First-principles data

When a nanosheet of Sr2CuO2I2 is calculated with LDA (VWN), the DOS within ~0.4 eV of EF is 0.220 states/eV per atom.
We ran r²SCAN on a (11-20) slab of TiAs (P63/mmc) (5.4 Å thick layer) and found that its DOS within ~0.4 eV of EF is 0.630 states/eV per atom.
We ran GGA-PBEsol on SnTe2 (I41/amd) and found that its DOS within ~0.4 eV of EF is 0.631 states/eV per atom.
When a gold dopant on a silver site (Au_Ag) (site 1 of 3) in Ag2CuSn (Pmm2) (dopant: Au, 6.25%) is calculated with GGA-PBE, the DOS within ~0.4 eV of EF is 0.281 states/eV per atom.